Computed values

Q: What does r2SCAN meta-GGA give for InAlP2 in space group P-4m2 doped to 1.4×10²¹ cm⁻³ with O on the P sublattice (6.25% of sites) (ordered alloy, periodic dopants in charge state q = 0, undoped lattice parameters from r2SCAN, w/o SOC) (remark: not checked against measurements; one dopant per cell can't show mixed charge states)?
A: The number of mobile carriers per dopant in the bands of the host is 0.00.

Task: estimate the HSE06 hybrid DFT result for C on O's site next to interstitial K in α-quartz SiO2 (P3221) (in its lowest form at each charge) (remark: the supercell may bias an open shell's anisotropy; not checked against measurements).
Answer: strain derivative of the formation energy in charge state 0 under tensile biaxial strain in the (001) plane -107 meV/%, minimum ∂E_form/∂ε over orientations, uniaxial tension along [100] with lateral relaxation, charge state 0 -71 meV/% and rate of change of the formation energy with uniaxial-stress tensile strain along [100], q = 0, highest value over orientations -30 meV/%

Q: What does rev-vdW-DF2 give for Zr(CH3)2Cp2 adsorbed on Si-terminated ZrSi2(021) (axes c < a < b)?
A: The smallest bond length between C of the adsorbate and Si of the surface is 1.98 Å, the smallest bond length between C of the adsorbate and Zr of the surface is 2.83 Å, the smallest bond length between H of the adsorbate and Zr of the surface is 2.35 Å, the longest Zr-C bond length in the adsorbate is 2.54 Å, the longest Zr-H bond length in the adsorbate is 2.35 Å and the r_max(C–C), adsorbate-internal bonds is 1.43 Å.

Q: What does PBEsol ΔSCF on r2SCAN+rVV10 geometries give for a C atom (bonded to 3 H and Ga; C-Ga 2.01 Å; one of 2 alike) of intact adsorbed GaMe3 on pristine GaAs (110) facet (adsorbate coverage of 0.74 per nm²) (remark: not checked against measurements; at best metastable, as a reacted form is lower)?
A: The C 1s CLS (ref.: C bonded to 3 H and Ga in GaMe3 gas) is -1.51 eV.

Task: estimate the DD-PBE0 on HSE06 geometries result for a pair made of Cl on the C site and Mg on the Si site in 4H-silicon carbide (4H polytype, charge 0, spin 1/2, on the hexagonal site of C and the quasi-cubic site of Si, about C1 symmetry, nucleus: C with 4 Si at 1.83 to 1.90 Å, 1.83 Å from the atom with the most spin, the lower in isotropic coupling's size of 2 such).
Answer: isotropic ¹³C hyperfine coupling constant 24.2 MHz, ¹³C anisotropic hyperfine parameter b (A∥ = a + 2b) 2.09 MHz and atomic spin population (Voronoi partitioning) 0.029 electrons

Q: What does r2SCAN meta-GGA give for an O atom (bonded to 1 In, 1 Ga and 2 Zn at 1.90 to 2.17 Å) in amorphous multicomponent oxide with In, Ga and Zn cations in a mole ratio of 5:1:3 (defect-free, melt-quenched sample 6) (remark: such values missed their lab check; a learned potential made the glass)?
A: The C_Q (e²qQ/h) of ¹⁷O is 2.85 MHz and the quadrupole asymmetry parameter η is 0.70.

Q: What does r2SCAN-D4//ωB97X-D3(BJ) give for the product complex of the gas-phase reaction Mo(N(CH3)2)4 + Si(NH2)4 → Mo(NHSi(NH2)3)(N(CH3)2)3 + HN(CH3)2 (singlet; second reactant: a molecular model of an amino group; surface modeled: silicon nitride) (remark: not checked against measurements)?
A: The relative enthalpy at 298 K (vs. separated reactants) is -18.0 kJ mol⁻¹.

Q: What does HISS give for a C dangling bond (backed by three C) near the interface of SiO2 on diamond(111) (0.7 Å into the diamond from interface 1, total charge 0, reaction: C• + H2O → C-OH + H) (remark: one path at one site in one model; not checked against measurements)?
A: The initial-state energy relative to the isolated neutral dangling bond and gas-phase H2O is -0.06 eV, the ETS − E(DB⁰) − E(H2O, gas) is 3.42 eV and the FS energy referenced to the separated reactants, neutral dangling bond and gas-phase H2O is 2.38 eV.

Q: What does HSE06//r2SCAN+rVV10 give for the removal of one surface atom as ZrBr4(g) on restructured bare (001) surface of monoclinic ZrO2 following exchange of 5.6 oxygen atoms per nm² for 2 Br apiece (simulation cell with a 1.07 nm² cross-section parallel to the surface) (remark: not checked against measurements; a rebuilt layer, which a real surface needn't reach; an upper bound)?
A: The removal energy at the easiest site found, with any ligands taken from the surface is 1.02 eV.

Task: estimate the HSE06 on r2SCAN geometries result for an O atom (bonded to 2 In and 1 Zn; 2.95 Å from the defect) at an O vacancy (charge +2; the missing O was bonded to 2 In, 1 Ga and 1 Zn; nearest metals Zn at 2.0 Å, Ga at 2.5 Å, In at 2.6 Å, In at 2.7 Å and Ga at 2.8 Å) in amorphous multicomponent oxide with In, Ga and Zn cations in a mole ratio of 2:1:2 (remark: such values missed their lab check; a learned potential made the glass).
Answer: C_Q (e²qQ/h) of ¹⁷O 5.75 MHz

Task: estimate the r2SCAN meta-GGA result for an O atom (bonded to 3 In; 3.92 Å from the defect) at an O vacancy (charge 0; the missing O was bonded to 4 In; nearest metals In at 2.0 Å, In at 2.2 Å, In at 2.5 Å, In at 2.5 Å and In at 3.4 Å) in amorphous In2O3 (remark: such values missed their lab check; a learned potential made the glass; it may ionize in a larger cell).
Answer: C_Q (e²qQ/h) of ¹⁷O 5.05 MHz and quadrupole asymmetry parameter η 0.35

Q: What does DD-r2SCAN give for Zn on the Ti site in anatase (titanium dioxide) (total magnetization (μB): 1 for q = +1, 0 for q = 0) (remark: the same atoms are lower as another defect; from an extrapolated curve; such barriers missed their lab check, and real ones can be far lower)?
A: The Marcus barrier height for electron trapping at the defect with charge +1 is 0.37 eV.

Task: estimate the r2SCAN on r2SCAN+rVV10 geometries result for an N atom (bonded to 2 C and Al, and to Si of the surface; one of 2 alike) of intact adsorbed Al(NMe2)3 on bare CoSi2(111), ending in a Si-Co-Si trilayer (coverage 0.91 per nm²).
Answer: ground-state QTAIM charge of N -1.60 e, Q_Bader of N (final state, incl. core-hole charge) -1.37 e and Bader electron gain ΔN of the adsorbate in response to core ionization (overestimates the transferred charge) 0.43

Q: What does HSE06 hybrid DFT give for Ag on the Zn site in zinc-blende ZnS (No. 216) (remark: a charge may not be stable; less sure for a partly filled d or f shell; a lower state may be missing; the host's gap may be too narrow)?
A: The (+1/0) defect level above the top of the valence band is 0.09 eV, the (+1/0) defect level below the bottom of the conduction band is 3.29 eV, the (0/−1) defect level above the top of the valence band is 0.67 eV and the (0/−1) defect level below the bottom of the conduction band is 2.71 eV.
Experiment gives ZnS (phase not stated) a defect level above the valence band of 720 meV (for Ag, acceptor) and a defect level above the valence band of 0.8 eV (for Ag, acceptor, approximate).

Q: What does transition-state theory with Eckart tunneling on ωB97M-V//ωB97X-D3(BJ) (ωB97X-V for some structures) give for the gas-phase conversion of MoI4 to Mo(SiCl3)I3 via silylation by SiHCl3 with release of HI (remark: not checked against measurements)?
A: The log10 of the per-collision reaction probability at 100 °C in the high-pressure limit is -23.7, the log10 of the per-collision reaction probability at 200 °C in the high-pressure limit is -19.7, the log10 of the per-collision reaction probability at 300 °C in the high-pressure limit is -17.1 and the log10 of the per-collision reaction probability at 400 °C in the high-pressure limit is -15.3.

Q: What does HISS give for interstitial H near the interface of nitrided SiO2 on Si(110) (9.4 Å into the Si from interface 1, bonded to 2 Si at charge +1 and to 1 Si at charge -1, EF at the Si VBM, vs. H2 molecules) (remark: one site in one model; its depth differs with its charge; not checked against measurements)?
A: The E_f (q = -1) is 2.80 eV.